DFT results

GeSi$_7$ [C2/m], neutral vacancy on the Ge sublattice, Ge-rich environment, 32 atoms per supercell
functional: LAK
remark: doubtful: it includes the strain energy of another functional's geometry
formation energy: 3.53 eV

boron nitride [Fmm2], neutral interstitial Li, N-rich environment, 24 atoms per supercell
functional: SCAN
remark: doubtful: it includes the strain energy of another functional's geometry
formation energy: 1.89 eV

VGe3 [Pm-3n], neutral V vacancy, 32-atom cell, Ge-rich
functional: MACE-MPA-0 (machine-learned potential)
formation energy: 1.53 eV

zincblende magnesium telluride, neutral interstitial Cu, Mg-rich environment, 32 atoms per supercell
functional: LAK
remark: doubtful: it includes the strain energy of another functional's geometry
formation energy: 2.84 eV

LiNbO3-type magnesium metasilicate, neutral vacancy on the Si sublattice, relative to the pure elements, supercell of 40 atoms
functional: r²SCAN
formation energy: 13.88 eV

GeSi$_5$N$_8$ [I$\bar{4}$], neutral interstitial H, relative to the pure elements, supercell of 56 atoms
functional: r²SCAN+D3(BJ)-ATM
remark: doubtful: a missing or small moment may come from starting with too little spin, or none
formation energy: 3.34 eV

In2GeSiO7 [Cm], neutral O vacancy (site 5 of 5), 33-atom cell, from the pure elements
functional: PBEsol
formation energy: 3.60 eV

SrCa$_3$Hg$_2$Sn$_2$ [P$\bar{4}$m2], neutral Ca-on-Hg antisite defect, relative to the pure elements, supercell of 32 atoms
functional: PET-OMat-S+D3(BJ) (machine-learned potential)
formation energy: 0.77 eV